First-principles data

PBEsol ΔSCF on r²SCAN+rVV10 geometries run on amorphous SiO₂ with a surface OH density of 4.1 nm⁻², C atom (in CH3; bonded to 3 H, and to Si of the surface) of reacted AlMe2(OiPr) (split into C4H10AlO (on O) and CH3 (on Si)), θ = 0.69 nm⁻² (remark: its lab check passed, but had no case like this; one small patch, and a learned potential made the glass; the surface is metastable, as it has a lower form; other products may be lower) finished: C 1s core ionization energy (relative to the vacuum level of the surface with no adsorbate, calibrated using one experimental peak) = 290.12 eV